Calculated properties

Task: estimate the DFT-r2SCAN result for orthorhombic BaCeSn2S6 in Pmc2_1.
Answer: formation energy -1.40 eV per atom

Task: estimate the r2SCAN+rVV10 shifted to the HSE06 gap result for Cs2Pa2S5 in Cmce.
Answer: refractive index at 589 nm for light polarized along a 2.43, refractive index along the b axis at 589 nm 2.25 and refractive index along the c axis at 589 nm 2.25

Task: estimate the DFT-r2SCAN result for monoclinic Ba2BiPuO6 in C2/m.
Answer: formation energy -2.70 eV per atom

Task: estimate the DFT-r2SCAN result for hexagonal AgIn in P-6m2.
Answer: CIELAB lightness L* 91, CIE a* 1, CIELAB b* -2 and C* 2

Task: estimate the DFT-r2SCAN result for cubic Mn2FeSi in F-43m.
Answer: formation energy -0.22 eV per atom

Task: estimate the DFT-r2SCAN result for orthorhombic ZrPdZn2 in Cmcm.
Answer: plasma frequency ω_p 3.84 eV, rms band velocity at the Fermi level 3.62 ×10⁵ m/s, product of resistivity and mean free path 13.4 ×10⁻¹⁶ Ω m², smallest intraband plasma frequency 3.73 eV, ω_p,max 3.91 eV and ρλ product along the best axis 12.8 ×10⁻¹⁶ Ω m²

Q: What does DFT-r2SCAN give for hexagonal Zr5InSn3 in P6_3/mcm?
A: The per-atom electron population of the occupied Sn(5s) states is 1.3, the tin 5s band centre (filled states only, Fermi level at zero) is -7.67 eV, the per-atom electron population of the occupied Sn(5p) states is 2.9 and the tin 5p band centre (filled states only, Fermi level at zero) is -2.52 eV.

Task: estimate the r2SCAN+rVV10 result for monoclinic BiCdO2Cl in P2_1/m.
Answer: B/G ratio 2.77, longitudinal elastic wave velocity (v_l) 3.50 km s⁻¹, shear wave velocity 1.73 km s⁻¹, average sound speed v_avg 1.94 km s⁻¹, Debye characteristic temperature 218 K and glass limit of κ_lat 0.55 W m⁻¹ K⁻¹

Q: What does DFT-r2SCAN give for monoclinic RaZr(PO4)2 in C2/m?
A: The formation energy is -3.07 eV per atom.

Task: estimate the DFT-r2SCAN result for hexagonal YHf2Cu6 in P6/mmm.
Answer: volume per atom 15.7 Å³ per atom

Task: estimate the DFT-r2SCAN result for hexagonal NbRu3 in P6_3/mmc.
Answer: volume per atom 14.5 Å³ per atom

Task: estimate the DFT-r2SCAN result for rhombohedral Ag6HfF12 in R-3.
Answer: mean Bader charge on silver atoms 0.98 e, mean Bader charge on hafnium atoms 2.90 e and mean Bader charge on fluorine atoms -0.73 e

Q: What does DFT-HSE06 give for monoclinic Mn5Cr3O16 in Cm?
A: The calculated band-gap energy is 1.96 eV.

Task: estimate the DFT-r2SCAN result for Co5RhPt2 in I4mm.
Answer: volume per atom 12.6 Å³ per atom

Q: What does r2SCAN+rVV10 give for orthorhombic CeBr2Cl in Cmcm?
A: The total magnetic moment per atom is 0.00 μB per atom.

Task: estimate the r2SCAN shifted to the HSE06 gap result for monoclinic CuMoO3F2 in P2_1/m.
Answer: n(589 nm) nearly ⊥ ab 1.96, refractive index at 589 nm in a direction 4° from the a axis 2.06 and refractive index along the b axis at 589 nm 2.08

Q: What does DFT-r2SCAN give for orthorhombic Ti8CrGa2 in Immm?
A: The electric field gradient (EFG) V_zz at chromium nuclei is -6.06 ×10²¹ V/m², the chromium electric field gradient (EFG) asymmetry parameter is 0.62, the Cr quadrupolar coupling constant C_Q (absolute value) is 22.0 MHz, the Cr NQR frequency ν_NQR (highest line) is 11.7 MHz, the electric field gradient (EFG) V_zz at gallium nuclei is 2.36 ×10²¹ V/m² and the gallium electric field gradient (EFG) asymmetry parameter is 0.68.

Task: estimate the DFT-r2SCAN result for tetragonal La2GaAl in P4/mmm.
Answer: electric field gradient (EFG) V_zz at lanthanum nuclei -0.07 ×10²¹ V/m², lanthanum electric field gradient (EFG) asymmetry parameter 0.00, La quadrupolar coupling constant C_Q (absolute value) 0.333 MHz, La NQR frequency ν_NQR (highest line) 0.071 MHz, electric field gradient (EFG) V_zz at gallium nuclei 0.10 ×10²¹ V/m² and gallium electric field gradient (EFG) asymmetry parameter 0.00

Q: What does DFT-r2SCAN give for orthorhombic Sc8Ru2Pt in Imm2?
A: The volume-normalized absorption cross section of a small nanosphere in water (400–700 nm) is 13 μm²/μm³ and the volume-normalized absorption cross section of a small nanosphere in water (700–1350 nm) is 4.4 μm²/μm³.

Q: What does DFT-r2SCAN give for orthorhombic LuPt2Si in Pnma?
A: The first-neighbor distance r(Pt–Si) is 2.46 Å and the first-neighbor distance r(Lu–Si) is 2.90 Å.

Task: estimate the DFT-HSE06 result for Cr2O2(PO4)(P2O7) in P21/c.
Answer: magnitude of the largest Cr magnetic moment within atomic spheres 0.94 μ_B and magnitude of the largest O magnetic moment within atomic spheres 0.36 μ_B

Task: estimate the DFT-r2SCAN result for orthorhombic CeMoN3 in Pnma.
Answer: volume-normalized absorption cross section of a small nanosphere in water (400–700 nm) 14 μm²/μm³ and volume-normalized absorption cross section of a small nanosphere in water (700–1350 nm) 6.9 μm²/μm³

Q: What does r2SCAN shifted to the HSE06 gap give for orthorhombic KLuBeS3 in Cmcm?
A: The n_∞ is 2.12, the high-frequency relative permittivity is 4.50, the refractive index at 589 nm is 2.20, the long-wavelength refractive-index anisotropy is 0.107, the 589 nm birefringence is 0.129 and the V-number is 21.

Task: estimate the r2SCAN+U result for monoclinic Li2VO2F2 in Cm.
Answer: VBM offset between the two spin channels 2.26 eV and opposite-spin conduction band edge above the CBM 0.60 eV